Formula, Symmetry, Theory, r2SCAN refractive index, r2SCAN birefringence
Ta2Pt3S8, "Pbam, no. 55", "r²SCAN, on the structure from r²SCAN, of the electrons alone, at long wavelengths", 3.206, 0.455